Calculated properties

hybrid DFT (HSE06) run on LuMn2Sn2 (I4/mmm), biaxially strained by -4.5% in the (100) plane, cell otherwise fixed (remark: not the ground state; doubtful) finished: calculated energy band gap = 0.00 eV
vdW-DF2 run on NbAu2Zn (Fm-3m), lattice parameters set to NbRh2Zn values finished: calculated energy band gap = 0.00 eV
DFT (r2SCAN) run on SiSn (Pm-3m) finished: calculated energy band gap = 0.00 eV
GW (G0W0@r2SCAN) run on CTe2 (carbon ditelluride) (Pbcn), biaxially strained by +1.6% in the (001) plane, cell otherwise fixed finished: calculated energy band gap = 2.56 eV
DD-RSH-CAM run on ThSnSe3 (P21/m) finished: calculated energy band gap = 1.34 eV
MGGAC run on Hf3Cr5 (Cmmm) (remark: doubtful) finished: calculated energy band gap = 0.00 eV
hybrid DFT (HSE06) run on Ag2AlGaGeO6 (C2) finished: calculated energy band gap = 2.74 eV
HSE06+D3 run on PS2 (C2/m) finished: calculated energy band gap = 1.59 eV
MS1 run on Au (Fm-3m), +2.4% uniaxial strain along [110] finished: calculated energy band gap = 0.00 eV; vs expt.: unstrained Au (Fm-3m): band gap = 0 eV (a metal, no gap)
DFT (PBEsol) run on HgCdSTe (R3m) finished: calculated energy band gap = 0.00 eV
hybrid DFT (HSE06) run on MoSe2 (molybdenum diselenide) (C2/m), (100) biaxial strain, ε = +0.75% finished: calculated energy band gap = 0.00 eV; vs expt.: unstrained MoSe2 (P63/mmc): band gap = 1.09 eV
hybrid DFT (HSE06) run on Hg4Se3Te (R3m), (0001) biaxial strain, ε = +1% finished: calculated energy band gap = 0.00 eV
DFT (PBEsol) run on NaAu3HfTe4 (P-43m) finished: calculated energy band gap = 0.56 eV
r2SCAN-L run on MgZr2Pt4Zn (R3m), R3m configuration, 25% heteroatomic pairs finished: calculated energy band gap = 0.00 eV
hybrid DFT (HSE06) run on K2HgGeSe4 (I-42m) finished: calculated energy band gap = 2.54 eV
PBE0 run on Pb2Bi2S5 (P-3m1), P-3m1 order with 29% unlike pairs finished: calculated energy band gap = 1.81 eV